Calculated properties

RPBE//r²SCAN+rVV10 gives the reaction Mg(N2H4)* + 2 Cl* → Mg vacancy + MgCl2(N2H4)(g) at a top Mg atom (originally bonded to 5 Cl) on MgCl2(10-14) facet (1.56 nm² slab cell) (remark: not checked against measurements) a desorption energy of the etch product of 1.57 eV.

r²SCAN gives t-phase (P42/nmc) Hf0.5Zr0.5O2 with Al and Ga dopants on 6.25% and 6.25% of the cation sites and compensating vacancies on 3.12% of the O sublattice (fully relaxed Hf14Zr14Al2Ga2O62 supercell, one special quasi-random structure) (remark: the same calculation in r2SCAN+rVV10 missed its lab check; the tetragonal cell is distorted, and is tetragonal only on average) a mean static permittivity (at fixed strain) of 29.4, a lowest principal static permittivity (at fixed strain) of 18.8, a middle principal static permittivity (at fixed strain) of 28.6 and a highest principal static permittivity (at fixed strain) of 40.7.

ωB97M-V/C-PCM//B3LYP-D4 predicts that hydrolysis of the Ge–Si bond in the SiGe cluster model GeH(SiH3)F-SiH3 by H2O in aqueous solution (+3 explicit H2O, pure H2O, associative) (remark: this method missed its lab check; ωB97M-V's barriers for Ge and SiGe are far above those from measured etch rates) has a Gibbs energy barrier at 25 °C (largest rise from the reactants or any minimum reached first) of 177.4 kJ/mol and a log10 of the Eyring rate per bond in s⁻¹ (25 °C, in pure water) of -18.3.

rev-vdW-DF2 gives the reaction CH2* + O* → CH* + OH* on Pt(111) (remark: this method missed its lab check) an activation barrier from the separately adsorbed reactants of 1.37 eV.

rev-vdW-DF2 predicts that HCl adsorbed on Mo(321) (remark: this method missed its lab check on binding energies; some starts fell apart, so it may be short-lived) has a harmonic free energy of adsorption at 10 Pa (200 °C) of 0.60 eV, a harmonic free energy of adsorption at 10 Pa (300 °C) of 0.81 eV and a harmonic free energy of adsorption at 10 Pa (400 °C) of 1.01 eV.

RPBE//rev-vdW-DF2 predicts that SiClF2 adsorbed on Si-terminated hexagonal MoSi2(10-11) (remark: the same calculation in rev-vdW-DF2 missed its lab check; some starts fell apart, so it may be short-lived) has a formation energy (against HF(g), SiH4(g), HCl(g) and H2(g)) of -2.94 eV.

LAK on r²SCAN geometries predicts that a Ga atom (bonded to 4 O; 3.82 Å from the defect) at an O vacancy holding one H (charge -1; as H on metal; the missing O was bonded to 1 In, 1 Ga and 2 Zn; nearest metals Zn at 1.7 Å, Ga at 2.0 Å, Zn at 2.3 Å, In at 2.5 Å and Zn at 3.2 Å) in low-density amorphous InGaZnO4 (4.75 g/cm³) (remark: such values missed their lab check; a learned potential made the glass; it may ionize in a larger cell; metals trap two of the electrons, and in HSE06 such forms are almost never as stable as charge +1) has a quadrupole coupling C_Q of ⁷¹Ga of 18.4 MHz.

B2GP-PLYP-D3(BJ)//ωB97X-D3(BJ) predicts that gaseous MoH(CO)5 (name: pentacarbonylhydridomolybdenum) (remark: not checked against measurements) has a vertical ionization energy of 8.34 eV, an adiabatic ionization energy of 7.28 eV, a vertical electron affinity of 2.82 eV, an adiabatic electron affinity of 3.35 eV and an anion vertical detachment energy of 3.72 eV.

transition-state theory on ωB97M-V//r²SCAN+rVV10 predicts that HfCl4 adsorbed on a full inhibitor layer of butyltrihydroxysilane (bound by Si(nBu)(OH)3 + H* → SiC4H11O2* + H2O; 2.8 per nm²), less one molecule per cell, on amorphous SiO2 with 4.1 OH per nm² (1.45 nm² cell, gas at 10 Pa) (remark: not checked against measurements; one patch of a glass that a learned potential made; the slab has a lower form; with estimated vibrations) has a log10 of the equilibrium fractional coverage by the intact molecule, ignoring reactions (250 °C) of 0.0.

r²SCAN predicts that H added to a threefold-coordinated C atom (bonded to three Si) near the interface of SiO2 with the polar surfaces of 4H-SiC (1.0 Å into the 4H-SiC from its (000-1) carbon-face interface with SiO2 (interface 2)) (remark: one site in one model; a lower structure may be missing; the same calculation in HSE06 missed its lab check) has a binding energy (positive if bound) relative to a free H atom (charge 0 before and after) of 4.41 eV, a binding energy (positive if bound) relative to a free H atom (Fermi level at the VBM of 4H-SiC) of 4.41 eV, a binding energy (positive if bound) relative to a free H atom (Fermi level at mid-gap of 4H-SiC) of 4.41 eV and a binding energy (positive if bound) relative to a free H atom (Fermi level at the CBM of 4H-SiC) of 3.18 eV.

r²SCAN predicts that an In atom (bonded to 4 O and 1 H; to 5 O without the defect; 1.93 Å from the defect) at an O vacancy holding two H (charge +2; as one H on metal and a hydroxyl; the missing O was bonded to 1 In and 3 Zn; nearest metals In at 2.0 Å, Zn at 2.1 Å, Zn at 2.3 Å, Zn at 2.8 Å and Zn at 3.1 Å) in amorphous InGaZnO_x (In/Ga/Zn molar ratio 3/1/1) (remark: not checked against measurements; a learned potential made the glass; without the cell's charged background, about 0.2 eV higher per unit of positive charge; with the core hole its sign may differ) has an initial-state In 1s binding-energy shift (relative to its element's mean in the defect-free film) of 0.91 eV and an initial-state In 1s binding-energy shift (relative to the same atom without the defect) of 0.47 eV.

r²SCAN predicts that an O atom (bonded to 4 In at 2.08 to 2.23 Å) in amorphous oxide of In and Ga in the atomic ratio 3:1 (quenched structure 3, no defects) (remark: such values missed their lab check; a learned potential made the glass) has a quadrupole coupling C_Q of ¹⁷O of -2.32 MHz and a field-gradient asymmetry η of 0.35.